A neutral zinc-site vacancy (V_{Zn}) (next to 3 S and 1 Te) in ordered ZnS0.5Te0.5 (R3m) (32-atom supercell) was studied in r2SCAN meta-GGA, where its avg. 1NN radial relaxation around the defect (+ outward, − inward) equals -0.050 Å and its largest atomic shift in the host crystal equals 0.260 Å.

A neutral zirconium-site vacancy (V_{Zr}) (site 1 of 3) in HfZr3NbN5 (R3m) (30-atom supercell) was studied in r2SCAN meta-GGA, where its avg. 1NN radial relaxation around the defect (+ outward, − inward) equals 0.071 Å and its largest atomic shift in the host crystal equals 0.210 Å.

Neutral antisite gallium on the selenium sublattice (Ga_{Se}) (site 2 of 4) in ordered GaTe0.125Se0.5S0.375 (P3m1) (48-atom supercell) was studied in r²SCAN+D3(BJ), where its avg. 1NN radial relaxation around the defect (+ outward, − inward) equals 0.121 Å and its largest atomic shift in the host crystal equals 0.165 Å.

A neutral arsenic-site vacancy (V_{As}) in CaGa2As2O7 (R32) (36-atom supercell) was studied in r2SCAN meta-GGA, where its avg. 1NN radial relaxation around the defect (+ outward, − inward) equals -0.062 Å and its largest atomic shift in the host crystal equals 0.410 Å.

Within r2SCAN meta-GGA, a neutral Ni vacancy in LaNi2Al3 (P6/mmm) (54-atom cell) is found to have an avg. 1NN radial relaxation around the defect (+ outward, − inward) of 0.040 Å and a largest atomic shift in the host crystal of 0.070 Å.

A neutral hafnium-site vacancy (V_{Hf}) (site 2 of 2) in ordered HfTa0.5Nb0.5O4 (Cmm2) (24-atom supercell) was studied in r2SCAN meta-GGA, where its avg. 1NN radial relaxation around the defect (+ outward, − inward) equals 0.162 Å and its largest atomic shift in the host crystal equals 0.246 Å.

Neutral antisite arsenic on the indium sublattice (As_{In}) (site 2 of 3) in In6N5As (P31m) (36-atom supercell) was studied in r2SCAN meta-GGA, where its avg. 1NN radial relaxation around the defect (+ outward, − inward) equals -0.285 Å and its largest atomic shift in the host crystal equals 0.292 Å.

Within r2SCAN meta-GGA, a neutral phosphorus-site vacancy (V_{P}) (site 2 of 6) in In4GaAlP6 (P3m1) (48-atom supercell) is found to have an avg. 1NN radial relaxation around the defect (+ outward, − inward) of -0.238 Å and a largest atomic shift in the host crystal of 0.482 Å.

Within r2SCAN meta-GGA, a neutral Rh-on-Ge antisite (site 1 of 3) in La2Ir3RhGe4 (P-4m2) (30-atom cell) is found to have an avg. 1NN radial relaxation around the defect (+ outward, − inward) of 0.061 Å and a largest atomic shift in the host crystal of 0.115 Å.

Within r2SCAN meta-GGA, a neutral titanium-site vacancy (V_{Ti}) (site 2 of 3) in MnTi3C2As2 (P3m1) (32-atom supercell) is found to have an avg. 1NN radial relaxation around the defect (+ outward, − inward) of 0.113 Å and a largest atomic shift in the host crystal of 0.113 Å.

A neutral calcium-site vacancy (V_{Ca}) (13-fold site) in Ca2Pb (Pnma) (24-atom supercell) was studied in GGA-PBEsol, where its avg. 1NN radial relaxation around the defect (+ outward, − inward) equals -0.097 Å and its largest atomic shift in the host crystal equals 0.632 Å.

Neutral antisite silver on the aluminum sublattice (Ag_{Al}) (next to 2 Ag, 6 Al and 4 Cu) in Ag2CuAl2 (Imm2) (35-atom supercell) was studied in r2SCAN meta-GGA, where its avg. 1NN radial relaxation around the defect (+ outward, − inward) equals 0.041 Å and its largest atomic shift in the host crystal equals 0.144 Å.

A neutral zirconium-site vacancy (V_{Zr}) (site 3 of 3) in HfZr5N6 (P-6m2) (48-atom supercell) was studied in r2SCAN meta-GGA, where its avg. 1NN radial relaxation around the defect (+ outward, − inward) equals 0.106 Å and its largest atomic shift in the host crystal equals 0.107 Å.

Within GGA-PBEsol, a neutral cesium-site vacancy (V_{Cs}) in CsCuSe4 (P2_12_12_1) (48-atom supercell) is found to have an avg. 1NN radial relaxation around the defect (+ outward, − inward) of -0.019 Å and a largest atomic shift in the host crystal of 0.107 Å.

A neutral iridium-site vacancy (V_{Ir}) (site 2 of 3) in Sr2Ir5Ge4 (Fmmm) (33-atom supercell) was studied in r2SCAN meta-GGA, where its avg. 1NN radial relaxation around the defect (+ outward, − inward) equals -0.010 Å and its largest atomic shift in the host crystal equals 0.127 Å.

Within r2SCAN meta-GGA, a neutral Pd-on-Pt antisite (next to 4 Pd, 6 Pt and 2 V) in VPt4Pd2 (C2/m) (28-atom cell) is found to have an avg. 1NN radial relaxation around the defect (+ outward, − inward) of 0.003 Å and a largest atomic shift in the host crystal of 0.039 Å.

Within r2SCAN meta-GGA, neutral antisite cobalt on the iridium sublattice (Co_{Ir}) in IrCo3Si2 (Pmc2_1) (24-atom supercell) is found to have an avg. 1NN radial relaxation around the defect (+ outward, − inward) of -0.030 Å and a largest atomic shift in the host crystal of 0.119 Å.

A neutral In vacancy in ZnInNO (Pca21) (32-atom cell) was studied in r2SCAN meta-GGA, where its avg. 1NN radial relaxation around the defect (+ outward, − inward) equals 0.221 Å and its largest atomic shift in the host crystal equals 0.269 Å.

Within r2SCAN meta-GGA, a neutral magnesium-site vacancy (V_{Mg}) (next to 2 Ag, 8 Ca and 4 Mg) in Ca3Mg2Ag (C2/m) (36-atom supercell) is found to have an avg. 1NN radial relaxation around the defect (+ outward, − inward) of 0.026 Å and a largest atomic shift in the host crystal of 0.183 Å.

Within HSE06 hybrid DFT, a neutral Br vacancy in Ca2H3Br (P-3m1) (54-atom cell) is found to have an avg. 1NN radial relaxation around the defect (+ outward, − inward) of -0.022 Å and a largest atomic shift in the host crystal of 0.039 Å.

Within r2SCAN meta-GGA, a neutral yttrium-site vacancy (V_{Y}) (site 1 of 2) in LaY3As4 (Cmmm) (48-atom supercell) is found to have an avg. 1NN radial relaxation around the defect (+ outward, − inward) of 0.035 Å and a largest atomic shift in the host crystal of 0.070 Å.

A neutral sulfur-site vacancy (V_{S}) (site 1 of 3) in ordered GeS0.375Se0.5Te0.125 (Cm) (48-atom supercell) was studied in GGA-PBEsol, where its avg. 1NN radial relaxation around the defect (+ outward, − inward) equals -0.092 Å and its largest atomic shift in the host crystal equals 0.129 Å.

Within GGA-PBEsol, a neutral oxygen-site vacancy (V_{O}) (next to 1 Hf, 1 Ti and 1 Zr) in ordered Hf0.5Zr0.25Ti0.25O2 (C2/m) (36-atom supercell) is found to have an avg. 1NN radial relaxation around the defect (+ outward, − inward) of 0.071 Å and a largest atomic shift in the host crystal of 0.138 Å.

A neutral Pd-on-Ga antisite in ZrPd6Ga (P4/mmm) (32-atom cell) was studied in r2SCAN meta-GGA, where its avg. 1NN radial relaxation around the defect (+ outward, − inward) equals 0.025 Å and its largest atomic shift in the host crystal equals 0.031 Å.

Within r2SCAN meta-GGA, a neutral carbon-site vacancy (V_{C}) (site 2 of 3) in Ti6C5F (C2/m) (36-atom supercell) is found to have an avg. 1NN radial relaxation around the defect (+ outward, − inward) of 0.090 Å and a largest atomic shift in the host crystal of 0.102 Å.

Within r²SCAN+rVV10, a neutral tellurium-site vacancy (V_{Te}) (site 1 of 5) in ordered W0.5Mo0.5Se0.75Te1.25 (P3m1) (36-atom supercell) is found to have an avg. 1NN radial relaxation around the defect (+ outward, − inward) of -0.013 Å and a largest atomic shift in the host crystal of 0.088 Å.

A neutral N vacancy in Ti6Ga2N (P4/mmm) (36-atom cell) was studied in r2SCAN meta-GGA, where its avg. 1NN radial relaxation around the defect (+ outward, − inward) equals -0.056 Å and its largest atomic shift in the host crystal equals 0.060 Å.

A neutral zinc-site vacancy (V_{Zn}) in ordered Hg0.5Zn0.5S0.5Se0.5 (R3m) (28-atom supercell) was studied in r2SCAN meta-GGA, where its avg. 1NN radial relaxation around the defect (+ outward, − inward) equals 0.041 Å and its largest atomic shift in the host crystal equals 0.255 Å.

A neutral silicon-site vacancy (v_{Si}) (next to 8 Nb and 2 V) in Nb4VSi3 (C2/c) (32-atom supercell) was studied in r2SCAN meta-GGA, where its avg. 1NN radial relaxation around the defect (+ outward, − inward) equals -0.015 Å and its largest atomic shift in the host crystal equals 0.082 Å.

A neutral aluminum-site vacancy (V_{Al}) (next to 10 Al and 4 Cr) in CrAl2 (Cmcm) (48-atom supercell) was studied in r2SCAN meta-GGA, where its avg. 1NN radial relaxation around the defect (+ outward, − inward) equals -0.058 Å and its largest atomic shift in the host crystal equals 0.301 Å.

A neutral aluminum-site vacancy (V_{Al}) (site 2 of 4) in TiWPt2Al4 (Pmm2) (32-atom supercell) was studied in r2SCAN meta-GGA, where its avg. 1NN radial relaxation around the defect (+ outward, − inward) equals -0.036 Å and its largest atomic shift in the host crystal equals 0.103 Å.

Within r2SCAN meta-GGA, a neutral Sr vacancy (12-fold site) in Sr3Pd4Sb4 (Pmmm) (33-atom cell) is found to have an avg. 1NN radial relaxation around the defect (+ outward, − inward) of -0.016 Å and a largest atomic shift in the host crystal of 0.064 Å.